According to r2SCAN, Ba1 Ca2 O4 Sr1 (space group Cmmm) (remark: doubtful: the cell and its end members may not have kept one structure) has a BaSr3O4–BaCa3O4 mixing energy (Cmmm endmembers as reference) of 50.11 meV per atom.